Calculations on Sr3CoInO6 (R-3c) with r²SCAN+U yield a one-dimensional r.m.s. amplitude of vibration of strontium atoms at 0 K of 0.037 Å, a one-dimensional r.m.s. amplitude of vibration of cobalt atoms at 0 K of 0.034 Å, a one-dimensional r.m.s. amplitude of vibration of indium atoms at 0 K of 0.032 Å and a one-dimensional r.m.s. amplitude of vibration of oxygen atoms at 0 K of 0.055 Å.

Calculations on p-type carriers in IrSbS4 (C2/m, no. 12) with r²SCAN + spin-orbit coupling (remark: The undoped crystal's own electrons and holes change the coefficient by 10 μV/K or more up to 10¹⁸ per cm³ at 900 K, and the second set's often at heavier doping and lower temperature too. Those values hang on the gap, and on giving electrons and holes the same relaxation time. r2SCAN usually makes a gap too narrow. HSE06 gives these bands a gap of 1.78 eV) yield a S at carrier concentration 1e+18 cm⁻³ and T = 300 K of 685 μV K⁻¹, a S at carrier concentration 1e+19 cm⁻³ and T = 300 K of 487 μV K⁻¹, a S at carrier concentration 1e+20 cm⁻³ and T = 300 K of 291 μV K⁻¹ and a S at carrier concentration 1e+21 cm⁻³ and T = 300 K of 113 μV K⁻¹.

With r²SCAN and r²SCAN+rVV10, we obtain for TlTmS2 (thallium thulium sulfide) (R-3m, no. 166) a static k value of 22.0.

Calculations on electrons in YRhTe (F-43m) with HSE06 + spin-orbit coupling yield a S at carrier concentration 1e+18 cm⁻³ and T = 300 K of -317 μV K⁻¹, a S at carrier concentration 1e+19 cm⁻³ and T = 300 K of -158 μV K⁻¹, a S at carrier concentration 1e+20 cm⁻³ and T = 300 K of -132 μV K⁻¹ and a S at carrier concentration 1e+21 cm⁻³ and T = 300 K of -40 μV K⁻¹.

Calculations on ZrSe2 (P21/m) with r2SCAN yield a one-dimensional r.m.s. amplitude of vibration of zirconium atoms at 298 K of 0.088 Å and a one-dimensional r.m.s. amplitude of vibration of selenium atoms at 298 K of 0.090 Å.

Calculations on high-pressure orthorhombic iron tetraphosphide with r2SCAN (remark: signs depend on the cell's orientation) yield a piezoelectric strain coefficient d14 of -1.7 pC/N, a piezoelectric strain coefficient d25 of -2.9 pC/N and a piezoelectric strain coefficient d36 of 0.9 pC/N.

With r²SCAN + spin-orbit coupling, we obtain for electrons in ErSeI (Pmmn) a S at carrier concentration 1e+18 cm⁻³ and T = 300 K of -555 μV K⁻¹, a S at carrier concentration 1e+19 cm⁻³ and T = 300 K of -363 μV K⁻¹, a S at carrier concentration 1e+20 cm⁻³ and T = 300 K of -203 μV K⁻¹ and a S at carrier concentration 1e+21 cm⁻³ and T = 300 K of -87 μV K⁻¹.

With r2SCAN, we obtain for infinite-layer SrCuO2 (at 600 K) a frequency ω at which the normalized cumulative κL reaches 50% of 104 cm⁻¹ and a frequency ω at which the normalized cumulative κL reaches 90% of 274 cm⁻¹.